We ran HSE06 on r²SCAN+rVV10 geometries on Zn-Zr co-doped h-BN-like AlN (8.33% Zn, 8.33% Zr of cation sites), constrained to be planar (in-plane cell vectors of the wurtzite phase's (0001) plane scaled by 0% biaxial strain, one special quasi-random Al₄₀Zn₄Zr₄N₄₈ cell) (remark: not checked against measurements) and found that its energy above the wurtzite film is 352.7 meV per formula unit.

When Mg-Ti co-doped h-BN-like AlN (16.7% Mg, 16.7% Ti of cation sites), constrained to be planar (in-plane cell vectors of the wurtzite phase's (0001) plane scaled by -2% biaxial strain, one special quasi-random Al₃₂Mg₈Ti₈N₄₈ cell) is calculated with r²SCAN+rVV10 (remark: not checked against measurements), the energy above the wurtzite film is 409.3 meV per formula unit.